| formula | symmetry | functional | result | observed |
|---|---|---|---|---|
| defect chalcopyrite CdIn2Te4 | I-4 | rev-vdW-DF2 | mass density 5.69 g cm⁻³; energy relative to the most stable decomposition products -17 meV atom⁻¹ | density = 5.9 g/cm³ (defect chalcopyrite) |
| strontium scandium sulfide (SrSc$_2$S$_4$) | P2/m | r²SCAN | mass density 3.01 g cm⁻³; cohesive energy 5.37 eV/atom | - |
| lutetium nitride (LuN) | Fm$\bar{3}$m | r²SCAN | mass density 11.81 g cm⁻³; energy relative to the most stable decomposition products -730 meV atom⁻¹; cohesive energy 6.63 eV/atom | density = 11.52 g/cm³ (X-ray density) |
| lanthanum nickel silicide (LaNi$_4$Si) | P$\bar{6}$m2 | r²SCAN | mass density 7.77 g cm⁻³; energy relative to the most stable decomposition products 59 meV atom⁻¹; cohesive energy 4.98 eV/atom; DOS(E$_F$) 0.44 per eV per atom | - |
| calcium magnesium titanium nitride (Ca$_3$MgTiN$_4$) | P$\bar{1}$ | r²SCAN | mass density 3.15 g cm⁻³; energy relative to the most stable decomposition products 11 meV atom⁻¹; cohesive energy 4.84 eV/atom | - |
| Li-Pd-Al compound LiPdAl$_2$ | Fm$\bar{3}$m | r²SCAN | mass density 4.99 g cm⁻³; energy relative to the most stable decomposition products -24 meV atom⁻¹; cohesive energy 3.87 eV/atom; DOS(E$_F$) 0.22 per eV per atom | - |
| Zn$_6$Ge$_3$Se$_5$S$_7$ | Cm | r²SCAN | mass density 4.31 g cm⁻³; energy relative to the most stable decomposition products 29 meV atom⁻¹; cohesive energy 3.24 eV/atom | - |
| TlZnMoO4(OH) | C2/m | r2SCAN+rVV10 | mass density 5.02 g cm⁻³; energy relative to the most stable decomposition products 60 meV atom⁻¹; cohesive energy 4.60 eV/atom | - |
| sodium tin phosphide (NaSnP) | P6$_3$mc | r²SCAN | mass density 3.63 g cm⁻³; energy relative to the most stable decomposition products 32 meV atom⁻¹ | - |
| Zn$_2$AsPSe$_6$ | R3 | r2SCAN+rVV10 | mass density 5.07 g cm⁻³; energy relative to the most stable decomposition products 72 meV atom⁻¹; cohesive energy 2.94 eV/atom | - |
| calcium phosphide (CaP$_3$) | P$\bar{1}$ | r2SCAN+rVV10 | mass density 2.76 g cm⁻³; energy relative to the most stable decomposition products -34 meV atom⁻¹; cohesive energy 3.98 eV/atom; DOS(E$_F$) 0.01 per eV per atom | - |
| tantalum molybdenum carbide (Ta$_3$MoC$_4$) | Pm$\bar{3}$m | r²SCAN | mass density 13.04 g cm⁻³; energy relative to the most stable decomposition products 85 meV atom⁻¹; cohesive energy 7.96 eV/atom; DOS(E$_F$) 0.40 per eV per atom | - |
| SrCo2PtO6 | C2/m | r²SCAN | mass density 6.49 g cm⁻³; energy relative to the most stable decomposition products 0 meV atom⁻¹; cohesive energy 4.96 eV/atom | - |
| La2AlRhO6 | R-3 | r²SCAN | mass density 7.17 g cm⁻³; energy relative to the most stable decomposition products 18 meV atom⁻¹; cohesive energy 6.38 eV/atom | - |
| Li$_3$B$_2$C$_4$ | P$\bar{6}$m2 | r²SCAN | mass density 2.30 g cm⁻³; cohesive energy 5.52 eV/atom; DOS(E$_F$) 0.053 per eV per atom | - |
| barium magnesium rhodium hydride (BaMgRh$_2$H$_4$) | P4/mmm | r2SCAN+rVV10 | mass density 6.55 g cm⁻³; energy relative to the most stable decomposition products 123 meV atom⁻¹; cohesive energy 3.55 eV/atom; DOS(E$_F$) 0.22 per eV per atom | - |
| tetradymite-type Bi$_2$Te$_2$Se | R$\bar{3}$m | rVV10 | mass density 7.25 g cm⁻³ | density = 8.08 g/cm³ (kawazulite, calculated from X-ray cell) |
| Cd$_3$Br$_2$F$_4$ | R$\bar{3}$m | r2SCAN+D4 | mass density 5.80 g cm⁻³; energy relative to the most stable decomposition products 12 meV atom⁻¹ | - |
| MgAl | Pm-3m | r²SCAN | mass density 2.26 g cm⁻³; cohesive energy 2.58 eV/atom; DOS(E$_F$) 0.336 per eV per atom | - |
| CsBi$_2$ClF$_6$ | Imm2 | r2SCAN+rVV10 | mass density 6.27 g cm⁻³; energy relative to the most stable decomposition products 37 meV atom⁻¹; cohesive energy 3.82 eV/atom | - |
| RbHTe | P6$_3$mc | r²SCAN | mass density 3.28 g cm⁻³; energy relative to the most stable decomposition products 71 meV atom⁻¹; cohesive energy 2.40 eV/atom | - |
| titanium gallium germanide (TiGa$_2$Ge) | I4/mmm | r²SCAN | mass density 6.93 g cm⁻³; energy relative to the most stable decomposition products 95 meV atom⁻¹; cohesive energy 3.84 eV/atom; DOS(E$_F$) 0.54 per eV per atom | - |
| SrZnSi | P63/mmc | HSE06 | mass density 4.16 g cm⁻³; energy relative to the most stable decomposition products -61 meV atom⁻¹ | density = 4.13 g/cm³ (Ni2In type, direct density measurement) |
| RbNa2Au3Bi2 | P-3m1 | r2SCAN+rVV10 | mass density 7.23 g cm⁻³; energy relative to the most stable decomposition products 146 meV atom⁻¹; cohesive energy 2.68 eV/atom | - |
| BiSBr | Pnma | r2SCAN+rVV10 | mass density 6.28 g cm⁻³; energy relative to the most stable decomposition products 30 meV atom⁻¹; cohesive energy 2.99 eV/atom | density = 6.83 g/cm³ (298 K, X-ray) |
| zirconium zinc phosphide (Zr$_4$ZnP) | P4/mcc | r²SCAN | mass density 6.63 g cm⁻³; cohesive energy 5.29 eV/atom; DOS(E$_F$) 0.755 per eV per atom | - |
| potassium copper sulfide (KCuS) | Cmcm | r²SCAN | mass density 2.98 g cm⁻³; energy relative to the most stable decomposition products 34 meV atom⁻¹; cohesive energy 3.40 eV/atom | - |
| barium iridium boride (Ba$_2$IrB) | P2$_1$/c | PBE | mass density 6.50 g cm⁻³; energy relative to the most stable decomposition products 51 meV atom⁻¹; cohesive energy 4.61 eV/atom; DOS(E$_F$) 1.02 per eV per atom | - |
| mercury bromide (HgBr) | R$\bar{3}$m | optB86b-vdW | mass density 6.22 g cm⁻³ | HgBr (I4/mmm): density = 7.51 g/cm³ |
| tantalum tungsten hydride (Ta$_2$WH$_2$) | I4/mmm | r²SCAN | mass density 15.82 g cm⁻³; energy relative to the most stable decomposition products 25 meV atom⁻¹; DOS(E$_F$) 0.19 per eV per atom | - |
| spinel Lu$_2$MgSe$_4$ | - | r2SCAN+rVV10 | mass density 6.18 g cm⁻³; energy relative to the most stable decomposition products -2 meV atom⁻¹; cohesive energy 5.03 eV/atom | - |
| Lu$_2$ZrO$_4$I$_2$ | I4/mmm | rev-vdW-DF2 | mass density 7.59 g cm⁻³ | - |